Calculated properties

Crystal & Case & Method & Remark & Result \\
\hline
amorphous SiO$_2$ surface with 4.1 OH nm⁻² & etch step (*O)2SiF2 + HF(g) → (*O)SiF3 + *OH (HF breaking the Si-O back bond), at a site where one Si atom starts bonded to F at 1.58, F at 1.58, O at 1.59, O at 1.61 Å, 1.45 nm² cell & HSE06-D3(BJ)//r2SCAN+rVV10 & r2SCAN+rVV10 missed its lab check on barriers; one patch of a glass that a learned potential made; one site of one small amorphous model; the surface is metastable, as it has a lower form & energy barrier from the adsorbed state 0.81 eV; relative energy of the transition state, with the separated reactants as zero 0.56 eV; reverse reaction barrier 0.83 eV; overall energy barrier (largest energy rise from any state to any later state) 0.81 eV \\
dimerized Si(100)-(2×1), θ(H) = 1 ML, one H on every dimer atom & reaction Si-H* + HfCl4 → Si-HfCl3* + HCl (ligand exchange on a hydrogen-ended surface), 1.18 nm² cell & HSE06-D3(BJ)//r2SCAN+rVV10 & not checked against measurements & energy barrier measured from the adsorbed state 1.64 eV; ΔE‡ measured from the infinitely separated reactants 0.94 eV; reverse activation energy from the adsorbed products 0.23 eV; maximum uphill energy along the full pathway through desorption, from any state to any later one 1.80 eV \\
non-crystalline Si$_3$N$_4$ with areal densities of 4.3 F and 4.3 NH per square nanometre & reaction HfCp(NMe2)3 → Hf(C5H5)(NMe2)2* + NMe2* (opening one of the surface's Si-N bonds; HfCp(NMe2)3 = (cyclopentadienyl)tris(dimethylamido)hafnium), 1.16 nm² cell & optB88-vdW//r2SCAN+rVV10 & r2SCAN+rVV10 missed its lab check on barriers; a higher saddle may lie on the way; crowded by its periodic images; its edge-sharing tetrahedra may be unusually reactive; one patch of a glass that a learned potential made; the adsorbed molecule has a nearly broken bond; the saddle covers only part of the step; the slab has a lower form & reaction barrier from the adsorbed state 0.22 eV \\
Si$_{0.5}$Ge$_{0.5}$(100)-(2×1) slab with every dimer atom bonded to a single H & etch step (*Ge)SiF3 + HF(g) → *GeH + SiF4(g) (HF breaking the last Si-Ge back bond; once the site has reacted with 2 HF), at a site where one Si atom starts bonded to F at 1.58, F at 1.59, F at 1.59, Ge at 2.37 Å, 1.22 nm² cell & rev-vdW-DF2//r2SCAN+rVV10 & r2SCAN+rVV10 missed its lab check on barriers; one random arrangement of the alloy & energy barrier from the adsorbed state 1.41 eV; relative energy of the transition state, with the separated reactants as zero 1.18 eV; reverse activation energy from the adsorbed products 2.60 eV \\